compound & symmetry & functional & result \\
\hline
ZnGe2Se & Pmn21 & HSE & formation energy -0.31 eV/atom \\
Hg$_{2}$ZnAu$_{2}$Te$_{4}$ & I$\bar{4}$2m & r2SCAN+rVV10 & density 8.01 g/cm³; cohesive energy 2.41 eV/atom \\
(10$\bar{1}$)-oriented TlNbI$_{3}$Br$_{2}$Cl surface & P1 & r2SCAN+rVV10 & surface energy 0.15 J/m2 \\
Ta$_{3}$Ge$_{2}$ & P4/mbm & r²SCAN & lowest plasma frequency of any direction 2.89 eV; highest plasma frequency of any direction 4.32 eV; plasma frequency along a 4.32 eV; plasma frequency along b 4.32 eV; plasma frequency along c 2.89 eV; root-mean-square Fermi velocity 4.26 10⁵ m/s \\